First-principles data

Sc₂NbZn (space group P4/mmm) by DFT (r2SCAN) → lattice constant a 3.123 Å, lattice constant c 8.005 Å
Ni2AuSn (space group I4/mmm), As substituting for Sn, 1 in 8 by DFT-PBEsol → density of states within about 0.4 eV of the Fermi level 0.593 states/eV per atom
Ni₂Ge₃O₈ (space group C2/m), (100) face, 9.4 Å film by PBEsol+DMFT → largest lasting moment of a d shell in the paramagnet 1.895 μB, largest instantaneous moment of a d shell 1.929 μB
blue gold (AuIn₂) by hybrid DFT (HSE06) → density of states within about 0.4 eV of the Fermi level 0.305 states/eV per atom
TaNbN (space group P3̄m1) by HSEsol → density of states within about 0.4 eV of the Fermi level 0.316 states/eV per atom
Hg₄ZnSe₄Te (space group Imm2) by PET-OMAD-S (machine-learned potential) (remark: without LO-TO splitting) → highest zone-center phonon 191 cm⁻¹
MnNi₅P (space group P4/mmm), neutral P monovacancy, 28-atom cell, from the pure elements by DFT-PBEsol → formation energy 4.01 eV
SrZn₂AlSi (space group I4mm), (100) face, 4.2 Å film by HSE12s → work function 3.44 eV